DFT results

TaW$_2$Mo$_2$ [Fmm2] by PET-OMAD-S (machine-learned potential) → E$_{form}$ -0.03 eV per atom
HfSiC$_2$ [P3m1] by PET-OMAD-S (machine-learned potential) → E$_{form}$ -0.03 eV per atom